compound  symmetry  system  theory  remark  result  experiment
Ti2CSi  Pmmn  at the lattice parameters of Zr2CSi  DFT-PBE  -  mean nearest-neighbor separation 2.314 Å; mean first-shell distance at the Ti site 2.448 Å  -
KLi2AuO2  Ama2  -  MACE-MPA-0 (machine-learned potential)  -  formation energy from the elements -1.19 eV per atom  -
ordered W0.5Mo0.5O3  -  ultrathin sheet, strained +1.5% along both in-plane axes  DFT-PBE  -  elastic strain energy 3.795 meV atom⁻¹; mean normal membrane stress (tension positive) 2.378 N/m  -
Fe3Mn5Pt8  Amm2  -  PET-OMat-S (machine-learned potential)  not the ground state  B_0 169 GPa  -
rutile TiO2  P4_2/mnm  -  DFT (LDA)  -  minimum optical phonon frequency ω_min at the Γ point (imaginary modes negative) 110.3 cm⁻¹; one-third of the trace of the high-frequency dielectric tensor 8.027; polarization-averaged long-wavelength refractive index 2.833  electronic permittivity 7.3 (rutile, square of refractive index), refractive index 2.58 (rutile, single crystal, at 633 nm)
monoclinic InSe  -  (010) biaxial strain, ε_∥ = +2.25%, ε_⊥ = 0  r2SCAN+rVV10  -  computed band-gap energy 0.79 eV  unstrained InSe (phase not stated): band gap 1.23 eV (single crystal, 298 K, indirect)
LuHg  Pm-3m  at the lattice parameters of LuAu  PBE+D3(BJ)  -  near-Fermi-level density of states (DOS, window half-width ≈ 0.2 eV) 0.751 states/eV per atom; ⟨v_F⟩ 4.787 10⁵ m/s  -
ordered Ga0.75Al0.25As  P3m1  +0.75% strain applied along the [0001] axis  DFT-PBEsol  -  minimum optical phonon frequency ω_min at the Γ point (imaginary modes negative) 47.48 cm⁻¹  -